Simulation summary

compound  case  method  remark  result
Si(001)-(2×1):Cl with rebonded SB steps  reaction GeH2(g) + Cl* → GeH2Cl* (insertion in a surface bond) at a surface Si atom that is rebonded to a step, 4.73 nm² supercell  transition-state theory on RPBE//r2SCAN+rVV10  not checked against measurements  log₁₀ of the rate of crossing the barrier from the gas, per free site, in s⁻¹, at p = 1 Torr and T = 400 °C -3.3; log₁₀ of the rate of crossing the barrier from the gas, per free site, in s⁻¹, at p = 1 Torr and T = 600 °C -2.0; log₁₀ of the rate of crossing the barrier from the gas, per free site, in s⁻¹, at p = 1 Torr and T = 800 °C -1.2; log₁₀ of the rate of crossing the barrier from the gas, per free site, in s⁻¹, at p = 1 Torr and T = 1000 °C -0.6; log10 k (s⁻¹) for barrier crossing from the adsorbed state, 400 °C 5.4; log10 k (s⁻¹) for barrier crossing from the adsorbed state, 600 °C 7.2
Si(001)-(2×1)-H surface  reaction SiH4(g) + H* → SiH3* + H2(g) (exchange with a surface group; the two bonds swap partners) at a surface Ge atom next to Ge, 2.36 nm² supercell  transition-state theory on HSE06-D3(BJ)//r2SCAN+rVV10  not checked against measurements  log₁₀ of the rate of crossing the barrier from the gas, per free site, in s⁻¹, at p = 1 Torr and T = 400 °C -11.9; log₁₀ of the rate of crossing the barrier from the gas, per free site, in s⁻¹, at p = 1 Torr and T = 600 °C -8.3; log₁₀ of the rate of crossing the barrier from the gas, per free site, in s⁻¹, at p = 1 Torr and T = 800 °C -6.0; log₁₀ of the rate of crossing the barrier from the gas, per free site, in s⁻¹, at p = 1 Torr and T = 1000 °C -4.4; log10 k (s⁻¹) for barrier crossing from the adsorbed state, 400 °C -5.0; log10 k (s⁻¹) for barrier crossing from the adsorbed state, 600 °C -1.1
(101)-oriented α-cristobalite SiO2 with 4.9 single surface silanol groups per square nanometer  etch step (*O)3Si(OH) + HCOOH(g) → (*O)2Si(OCHO)(OH) + *OH (HCOOH breaking the Si-O back bond), cell area 1.63 nm²  transition-state theory on HSE06-D3(BJ)//r2SCAN+rVV10 with a ωB97M-V cluster correction  r2SCAN+rVV10 missed its lab check on barriers  base-10 logarithm of the reaction rate in s⁻¹ per unoccupied site, starting from the gaseous reactant at 1 Torr and 250 °C -8.4; base-10 logarithm of the reaction rate in s⁻¹ per unoccupied site, starting from the gaseous reactant at 1 Torr and 600 °C -4.8; log₁₀ of the surface reaction rate constant k (s⁻¹) from the adsorbed state at 25 °C -15.5; log₁₀ of the surface reaction rate constant k (s⁻¹) from the adsorbed state at 250 °C -3.7; log₁₀ of the surface reaction rate constant k (s⁻¹) from the adsorbed state at 600 °C 2.6